Calculated properties

Within ωB97M-V/SMD//B3LYP-D4, Si–O bond cleavage in Si(OH)$_{3}$-OSiH$_{3}$ (a cluster model of SiO$_{2}$) by H$_{2}$PO$_{4}$⁻ in aqueous solution (associative pathway, 3 additional explicit waters, etchant concentration 1 mol/L) (remark: this method missed its lab check) is found to have a Gibbs energy of the reactant complex relative to the separated reactants (25 °C) of 5.6 kJ/mol, a Gibbs energy of the first transition state relative to the separated reactants (Si-O forms, 25 °C) of 34.2 kJ/mol, a Gibbs energy of the first intermediate relative to the separated reactants (adduct, 25 °C) of 33.2 kJ/mol, a Gibbs energy of the second transition state relative to the separated reactants (H transfer, 25 °C) of 61.8 kJ/mol, a Gibbs energy of the second intermediate relative to the separated reactants (adduct, 25 °C) of 61.4 kJ/mol and a Gibbs energy of the product complex relative to the separated reactants (25 °C) of 14.0 kJ/mol.